| Compound | Symmetry | Case | Functional | Remark | Result |
|---|---|---|---|---|---|
| CsCl-type HgMn | Pm-3m, no. 221 | +3% (111) biaxial strain, out-of-plane dimension fixed | PBE | doubtful | E(ε) − E(0) 16.49 meV/atom |
| SnSi11 | Cm | +3% biaxial strain in the (001) plane | GFN1-xTB (tight binding) | - | E(ε) − E(0) 15.60 meV/atom; mean biaxial stress (tension positive) 3.539 GPa |
| PtSe2 | - | free-standing 2D crystal, +1.5% in-plane biaxial strain | GFN1-xTB (tight binding) | - | E(ε) − E(0) 3.953 meV/atom; avg. in-plane σ_2D (tension > 0) 1.029 N/m |
| rhombohedral ordered Na0.5Li0.5NbO3 | R3, no. 146 | -0.5% (10-10) biaxial strain | PBE | - | E(ε) − E(0) 0.464 meV/atom; mean biaxial stress (tension positive) -0.961 GPa |
| tetragonal NbNa3O8 | I-42m, no. 121 | +2% (001) biaxial strain, out-of-plane dimension fixed | PBE | - | E(ε) − E(0) 3.716 meV/atom; mean biaxial stress (tension positive) 2.409 GPa |
| rhombohedral ordered Ge0.1Si0.9 | R3m, no. 160 | uniaxial strain ∥ [1-100]: -1% | Tersoff (force field) | - | E(ε) − E(0) 0.884 meV/atom; longitudinal stress in uniaxial tension (+) or compression (−) -1.392 GPa |
| Co3Ni4Ge4 | P3m1 | +1% biaxial strain in the (11-20) plane, other dimensions held | PET-OMat-S (machine-learned potential) | - | E(ε) − E(0) 2.652 meV/atom; mean biaxial stress (tension positive) 3.315 GPa |
| monoclinic Bi2Hg3S2Cl8 | C2/m, no. 12 | -1% (001) biaxial strain | r²SCAN+D3(BJ) | - | E(ε) − E(0) 1.025 meV/atom; mean biaxial stress (tension positive) -0.538 GPa |
| tetragonal CoTiSr2O6 | P4/mmm, no. 123 | under uniaxial strain of +4.5% in the [001] direction, other dimensions fixed | CHGNet 0.3.0 (machine-learned potential) | - | E(ε) − E(0) 11.54 meV/atom; longitudinal stress in uniaxial tension (+) or compression (−) 6.878 GPa |
| monoclinic ordered SnGe1.5Si0.5N4 | C2/m, no. 12 | uniaxial strain ∥ [100]: +1.6% | PBEsol | - | E(ε) − E(0) 3.189 meV/atom; longitudinal stress in uniaxial tension (+) or compression (−) 6.096 GPa |
| orthorhombic ordered Ge0.25Si0.75O2 | Cmmm, no. 65 | +3% (010) biaxial strain, out-of-plane dimension fixed | PET-MAD-S 1.6 (machine-learned potential) | - | E(ε) − E(0) 35.25 meV/atom; mean biaxial stress (tension positive) 21.50 GPa |
| tetragonal Al2MgS2Se2 | I41md, no. 109 | +3.6% (001) biaxial strain, out-of-plane dimension fixed | PBEsol | - | E(ε) − E(0) 23.86 meV/atom; mean biaxial stress (tension positive) 4.939 GPa |
| tetragonal Ti2HfSr3O9 | P4/mmm, no. 123 | +2% (001) biaxial strain | SevenNet-l3i5 (machine-learned potential) | - | E(ε) − E(0) 11.08 meV/atom; mean biaxial stress (tension positive) 6.607 GPa |
| monoclinic ordered Cs0.25K0.75HgSb | P2/m, no. 10 | uniaxial strain ∥ [100]: +3% | PET-OMat-S (machine-learned potential) | - | E(ε) − E(0) 4.993 meV/atom; longitudinal stress in uniaxial tension (+) or compression (−) 1.392 GPa |
| monoclinic ordered AlP0.75Sb0.25 | Cm, no. 8 | sheared by +1.2% between the [010] and [001] axes | LAK | - | E(ε) − E(0) 0.549 meV/atom; shear stress 0.634 GPa |
| rhombohedral Al2CS | R-3m, no. 166 | uniaxial strain ∥ [1-100]: -0.5% | SevenNet-l3i5 (machine-learned potential) | - | E(ε) − E(0) 0.200 meV/atom; longitudinal stress in uniaxial tension (+) or compression (−) -1.036 GPa |
| tetragonal Re2GaCsO6 | P4/mmm, no. 123 | -2% (001) biaxial strain | PET-OMat-S (machine-learned potential) | - | E(ε) − E(0) 13.96 meV/atom; mean biaxial stress (tension positive) -8.335 GPa |
| cubic ZnFe5O8 | F-43m, no. 216 | under uniaxial strain of +1% in the [111] direction, other dimensions fixed | MACE-MPA-0 (machine-learned potential) | not the ground state | E(ε) − E(0) 0.897 meV/atom; longitudinal stress in uniaxial tension (+) or compression (−) 2.501 GPa |
| rhombohedral MoWTaN3 | R3, no. 146 | +1.5% (0001) biaxial strain | PBEsol | - | E(ε) − E(0) 9.634 meV/atom; mean biaxial stress (tension positive) 10.03 GPa |
| Ti5NbC3N3 | Cm | -0.8% uniaxial strain along [100] | GFN1-xTB (tight binding) | - | E(ε) − E(0) 0.570 meV/atom; longitudinal stress in uniaxial tension (+) or compression (−) -2.643 GPa |
| LiNbSO | Pmm2 | -0.8% uniaxial strain along [100] | MACE-MPA-0 (machine-learned potential) | - | E(ε) − E(0) 0.394 meV/atom; longitudinal stress in uniaxial tension (+) or compression (−) -0.981 GPa |
| Na3PaF8 | I4/mmm | +1.2% uniaxial strain along [001] | PBEsol | - | E(ε) − E(0) 0.484 meV/atom; longitudinal stress in uniaxial tension (+) or compression (−) 0.984 GPa |
| trigonal Sn2SiGe3 | P3m1, no. 156 | +1.5% (0001) biaxial strain, out-of-plane dimension fixed | GFN1-xTB (tight binding) | - | E(ε) − E(0) 5.008 meV/atom; mean biaxial stress (tension positive) 1.881 GPa |
| tetragonal TiPbO3 | P4mm, no. 99 | +1.2% (100) biaxial strain | revPBE | - | E(ε) − E(0) 1.290 meV/atom; mean biaxial stress (tension positive) 1.180 GPa |
| CoCuSi2 | Pmc21 | +1.5% biaxial strain in the (001) plane | PBEsol | doubtful | E(ε) − E(0) 4.127 meV/atom |
| monoclinic In5N2As3 | C2, no. 5 | -1% (001) biaxial strain | LAK | - | E(ε) − E(0) 2.156 meV/atom; mean biaxial stress (tension positive) -1.275 GPa |
| Mg3SbBi | P3m1 | -0.8% biaxial strain in the (0001) plane | MACE-MPA-0 (machine-learned potential) | - | E(ε) − E(0) 0.807 meV/atom; mean biaxial stress (tension positive) -0.585 GPa |
| SnWO5 | Amm2 | +2% biaxial strain in the (010) plane | MACE-MPA-0 (machine-learned potential) | - | E(ε) − E(0) 12.92 meV/atom; mean biaxial stress (tension positive) 6.776 GPa |
| monoclinic Cd2ZnMg3S3Se3 | Cm, no. 8 | uniaxial strain ∥ [010]: +3% | PET-MAD-S 1.6 (machine-learned potential) | - | E(ε) − E(0) 3.597 meV/atom; longitudinal stress in uniaxial tension (+) or compression (−) 1.545 GPa |
| trigonal ordered In0.25Ga0.75Se0.5S0.5 | P3m1, no. 156 | -0.75% (0001) biaxial strain | MACE-MPA-0+D3(BJ) (machine-learned potential) | - | E(ε) − E(0) 0.968 meV/atom; mean biaxial stress (tension positive) -0.859 GPa |
| Al2PAs | P3m1 | +3.6% biaxial strain in the (0001) plane, other dimensions held | GFN1-xTB (tight binding) | - | E(ε) − E(0) 26.07 meV/atom; mean biaxial stress (tension positive) 4.905 GPa |
| rock-salt LaAs | - | -1% (001) biaxial strain | PBEsol | - | E(ε) − E(0) 3.611 meV/atom; mean biaxial stress (tension positive) -1.972 GPa |